First-principles data

- slab model of the monoclinic Hf0.5Zr0.5O2 (111) surface (P21/c, free-standing, 3 cation layers), clean surfaces, Hf and Zr occupying alternate lattice planes: one-shot HSE06 on r2SCAN+rVV10 orbitals and geometries (remark: not checked against measurements; the k-mesh can miss a band edge) depth of the bulk conduction band minimum below the mean vacuum level of the two faces 2.58 eV
- isolated slab with 8 metal-atom layers built from bulk P42/nmc ZrO2 in the (100) orientation, Miller indices referred to a 3.6 × 3.6 × 5.2 Å cell, 5 H2O adsorbed per 37 Å² surface cell on each side: one-shot HSE06 on r2SCAN+rVV10 orbitals and geometries (remark: not checked against measurements; some molecules are loosely bound and turn easily; sensitive to the arrangement of H; the k-mesh can miss a band edge) depth of the bulk conduction band minimum below the mean vacuum level of the two faces 1.02 eV
- free-standing (11-20)-cut membrane of corundum-structured Al2O3 (R-3c) comprising 3 cationic layers, Miller indices referred to a 4.8 × 4.8 × 13.0 Å cell, clean surface: r2SCAN+rVV10 (remark: not checked against measurements; it may have no barrier to the lower form; only metastable; the k-mesh can miss a band edge) depth of the bulk conduction band minimum below the mean vacuum level of the two faces 1.74 eV
- freestanding HfO2 membrane with (201) faces and 7 cation layers, derived from the antipolar orthorhombic Pbca polymorph, Miller indices referred to a 10.0 × 5.2 × 5.0 Å cell, clean surface: r2SCAN+rVV10 (remark: not checked against measurements; the k-mesh can miss a band edge) depth of the bulk conduction band minimum below the mean vacuum level of the two faces 1.62 eV